Simulation summary

Calculations on a vacancy of O in HfO2 (Pca21) (on the O site with 4 Hf neighbours at a mean 2.18 Å, net spin 1 μB at charge -1 and 0 μB at charge -2) with DFT (r2SCAN) (remark: such barriers missed their lab check, and real ones can be far lower) yield a classical capture barrier from the configuration-coordinate curves (electron capture at charge -1) of 0.07 eV and a Marcus capture barrier (electron capture at charge -1) of 0.07 eV.